{"formula": "α-silicon nitride", "case": "Cr interstitial, growth conditions chosen to minimise the dopant's formation energy, Cr chemical potential 0 eV referenced to the element", "xc": "r2SCAN with HSE06 band edges", "remark": "a lower state may be missing; an unsure finite-size correction; not checked against measurements", "E_f(q = +3, EF = E_VBM) [eV]": -2.50, "E_f(q = -4, EF = E_VBM) [eV]": 28.00}